formula	space group	system	theory	remark	result
Au$_2$Cd$_3$	P$\bar{3}$m1, No. 164	-	r2SCAN+rVV10	-	theoretical bandgap 0.0 eV
Ga$_5$InSb$_7$Sc	R3m, No. 160	-	r²SCAN	-	D$_{calc}$ 5.254 g/cm^3; average nearest-neighbour interatomic distance 2.690 angstrom; unit cell dimension a 4.408 angstrom; unit-cell parameter c 76.66 angstrom; Sc-site bond length averaged over the 4 nearest neighbours 2.828 angstrom
FeSSe	Pmn2$_1$, No. 31	sheared by +0.75% between the [010] and [001] axes	PBEsol	-	strain energy 0.364 meV per atom; shear stress σ$_s$ 1.081 GPa
AlGa$_2$P$_2$Sb	Cm, No. 8	ε$_{biax}$ = +2% in the (100) plane	r²SCAN	-	theoretical bandgap 1.1 eV
HgMgS$_2$	Pmc2$_1$, No. 26	-	PBEsol	-	hole effective mass (harmonic mean over directions) 0.466 m₀; polycrystalline shear modulus in the Voigt-Reuss-Hill approximation 16.35 GPa; VRH Young's modulus 44.87 GPa; energy difference ΔE with respect to the P$\bar{4}$m2 phase -0.84 meV per atom; Poisson's ratio (Voigt–Reuss–Hill average) 0.372
P$_6$SiSn$_2$Zn$_3$	C2, No. 5	-	PET-OMat-S (machine-learned potential)	-	polycrystalline shear modulus in the Voigt-Reuss-Hill approximation 43.00 GPa; VRH Young's modulus 107.2 GPa; Poisson's ratio (Voigt–Reuss–Hill average) 0.246; v$_L$ (polycrystal) 5.576 km s⁻¹; polycrystalline transverse sound velocity 3.234 km s⁻¹; θ$_D$^el 382.6 K
AlLuO$_8$Ta$_2$	Imm2, No. 44	-	LDA	doubtful: it includes the strain energy of another functional's geometry	formation energy from the elements -3.3 eV/atom
Ni2AgZn	P4/mmm	at 6 GPa	SOGGA	without LO-TO splitting	highest Γ-point phonon frequency 280 cm-1